Rh2NbSn intermetallic (I4/mmm) by r2SCAN -> min. plasma freq. over all directions 3.37 eV, largest principal plasma frequency 3.82 eV, root-mean-square band velocity at EF 3.87 10⁵ m/s, ρλ product 16.1 10⁻¹⁶ Ω m², ρ × λ (best axis) 14.6 10⁻¹⁶ Ω m², ρ0λ along the worst transport axis 19.9 10⁻¹⁶ Ω m²
B20 AlPt (P213) by r2SCAN -> min. plasma freq. over all directions 2.91 eV, largest principal plasma frequency 2.91 eV, root-mean-square band velocity at EF 5.85 10⁵ m/s, ρλ product 37.0 10⁻¹⁶ Ω m², ρ × λ (best axis) 37.0 10⁻¹⁶ Ω m², ρ0λ along the worst transport axis 37.0 10⁻¹⁶ Ω m²
titanium platinum nitride (Ti3PtN) (I4/mcm) by PBE -> min. plasma freq. over all directions 1.78 eV, largest principal plasma frequency 3.29 eV, root-mean-square band velocity at EF 2.41 10⁵ m/s, ρλ product 23.7 10⁻¹⁶ Ω m², ρ × λ (best axis) 15.1 10⁻¹⁶ Ω m², ρ0λ along the worst transport axis 33.1 10⁻¹⁶ Ω m²
CrB-type AlHf by PBEsol -> min. plasma freq. over all directions 3.31 eV, largest principal plasma frequency 6.26 eV, root-mean-square band velocity at EF 5.23 10⁵ m/s, ρλ product 12.8 10⁻¹⁶ Ω m², ρ × λ (best axis) 7.1 10⁻¹⁶ Ω m², ρ0λ along the worst transport axis 21.8 10⁻¹⁶ Ω m²
NbW intermetallic (Cmmm) by r2SCAN -> min. plasma freq. over all directions 6.27 eV, largest principal plasma frequency 7.61 eV, root-mean-square band velocity at EF 7.51 10⁵ m/s, ρλ product 7.9 10⁻¹⁶ Ω m², ρ × λ (best axis) 6.8 10⁻¹⁶ Ω m², ρ0λ along the worst transport axis 10.0 10⁻¹⁶ Ω m²
yttrium gallium germanide (Y3GaGe2) (Cmcm) by PBE -> min. plasma freq. over all directions 1.72 eV, largest principal plasma frequency 4.44 eV, root-mean-square band velocity at EF 3.50 10⁵ m/s, ρλ product 21.0 10⁻¹⁶ Ω m², ρ × λ (best axis) 9.3 10⁻¹⁶ Ω m², ρ0λ along the worst transport axis 59.4 10⁻¹⁶ Ω m²
SrLaNi3As3O (P4/nmm) by PBEsol -> min. plasma freq. over all directions 0.37 eV, largest principal plasma frequency 4.24 eV, root-mean-square band velocity at EF 4.17 10⁵ m/s, ρλ product 17.8 10⁻¹⁶ Ω m², ρ × λ (best axis) 11.9 10⁻¹⁶ Ω m², majority-minus-minority spin polarisation of the current 0.0 %
Pt3CuAl8 intermetallic (I4/mmm) by r2SCAN -> min. plasma freq. over all directions 6.92 eV, largest principal plasma frequency 7.08 eV, root-mean-square band velocity at EF 9.43 10⁵ m/s, ρλ product 9.9 10⁻¹⁶ Ω m², ρ × λ (best axis) 9.7 10⁻¹⁶ Ω m², ρ0λ along the worst transport axis 10.3 10⁻¹⁶ Ω m²